Calculated properties

- LaScGe [I4/mmm], (101) surface, ending in half a plane of Sc over La: DFT (r2SCAN) surface formation energy 1.26 J/m²
- (110)-oriented AlMgLa3SrO8 surface [Amm2], terminated by AlMgLa3SrO8 over AlMgLa3SrO8: DFT (r2SCAN) surface formation energy 1.22 J/m²
- 2H-BaNiO3 [P63/mmc], (10-10) surface, ending in Ba over O: r2SCAN+U surface formation energy 0.69 J/m²
- (01-12)-oriented Ta2Ba3O8 surface [R-3m], terminated by O over Ba: DFT (r2SCAN) surface formation energy 0.65 J/m²
- (110)-oriented johachidolite AlCaB3O7 surface, terminated by a half layer of BO over O: DFT (r2SCAN) surface formation energy 1.40 J/m²
- (010)-oriented Sc7Te surface [Cmcm], terminated by 2 Sc over Sc2Te: DFT (r2SCAN) surface formation energy 1.23 J/m²
- (100)-oriented wurtzite-stannite SnHgAg2Se4 surface, terminated by AgSe over HgSnSe2: r2SCAN+rVV10 surface formation energy 0.44 J/m²
- (100)-oriented SnAlRu2 surface [Fm-3m], terminated by a half layer of Ru over AlSn: DFT (r2SCAN) surface formation energy 2.51 J/m²
- (011)-oriented TiNa2Cl4 surface [Pbam], terminated by NaCl over Cl: r2SCAN+U surface formation energy 0.37 J/m²
- Mg2TiIr5B2 [P4/mbm], (110) surface, ending in half a plane of Ti over MgIr2: DFT (r2SCAN) surface formation energy 2.43 J/m²
- CaSi2 [I41/amd], (001) surface, ending in half a plane of Ca over Si: DFT (r2SCAN) surface formation energy 1.06 J/m²
- (0001)-oriented Ga6Zr10N surface [P-31m], terminated by a half layer of Zr over 3 Ga: DFT (r2SCAN) surface formation energy 1.70 J/m²